{"formula": "Al₃NO₃", "sg": "R3̄m, rhombohedral", "xc": "DFT-PBEsol", "remark": "without LO-TO splitting", "top zone-centre optical mode [cm-1]": 857}
{"formula": "Zn₃Sc₂Os", "sg": "P4/mmm, tetragonal", "xc": "DFT-HSE06", "average volume per atom [Å^3/atom]": 16.9}
{"formula": "cobalt monoboride (CoB)", "sg": "P6₃/mmc, hexagonal", "xc": "HISS", "frequency of the lowest Γ-point optical mode (negative values denote imaginary frequencies) [cm-1]": 290.9}
{"formula": "AgAuIn₂", "sg": "P3̄m1, trigonal", "xc": "DFT-PBEsol", "elastic stiffness constant C44 [GPa]": 34.40, "Drude ħω_p (rms average over x, y and z) [eV]": 7.859, "unscreened plasma energy in the basal plane [eV]": 8.209, "intraband plasma energy for polarisation parallel to the c axis [eV]": 7.109, "direction-averaged ρλ [10⁻¹⁶ Ω m²]": 9.216, "ρ0λ within the basal plane [10⁻¹⁶ Ω m²]": 8.774}